{"formula": "LaVSe4", "sg": "I41/a", "xc": "r2SCAN", "density ρ [g/cc]": 5.125, "mean NN distance [Å]": 2.419, "a [Å]": 6.547, "cell length c [Å]": 15.29, "Se-site bond distance averaged over the first neighbor shell [Å]": 2.283}
{"formula": "Al4 Co5 Ge1", "sg": "P4/mmm, no. 123", "xc": "PBEsol", "density ρ [g/cc]": 6.943, "mean NN distance [Å]": 2.440, "a [Å]": 2.834, "cell length c [Å]": 14.15, "average Ge-site bond length (8 nearest neighbors) [Å]": 2.428}
{"formula": "Sb4 Se7 Sn1", "sg": "P-3m1, no. 164", "xc": "r²SCAN+rVV10", "density ρ [g/cc]": 5.923, "mean NN distance [Å]": 2.854, "a [Å]": 4.061, "cell length c [Å]": 22.74, "average Sn-site bond length (6 nearest neighbors) [Å]": 2.955}
{"formula": "Al2 Mg1 Se4", "sg": "Ima2, no. 46", "case": "ordered Ima2 structure", "xc": "HSE06", "density ρ [g/cc]": 3.727, "mean NN distance [Å]": 2.401, "a [Å]": 7.985, "b [Å]": 8.035, "cell length c [Å]": 10.95}